rock-salt PdH
functional: DFT-r2SCAN
PDOS(E$_F$) of palladium 4d orbitals per eV per atom of Pd: 0.30
PDOS(E$_F$) of hydrogen 1s orbitals per eV per atom of H: 0.088

TlBa$_2$TaO$_6$ (space group I4/m)
functional: DFT-r2SCAN
average Bader charge of Tl: 1.66 e
average Bader charge of Ba: 1.60 e
average Bader charge of Ta: 2.98 e
average Bader charge of O: -1.31 e

Mg3Pd2Al (space group Fd-3m)
functional: DFT-r2SCAN
real part of the dielectric constant at a wavelength of 633 nm: -12
Im(ε) at 633 nm: 23

C$_{18}$H$_{12}$Cl$_3$OP (space group P-1)
functional: r²SCAN+rVV10
hole effective mass at 3° from the b axis: 2.6 m₀
hole mass 8° off the bc-plane normal: 36 m₀